Simulation summary

Formula, System, Theory, Remark, Energy of reaction with all species adsorbed separately [eV]
"transfer of one hydrogen atom from HCOOH* to the surface, leaving COOH*, on Ir(111) initially covered with 1.9 EtCp groups/nm²", 1.61 nm² surface supercell, r2SCAN+rVV10//rev-vdW-DF2, not checked against measurements, -0.88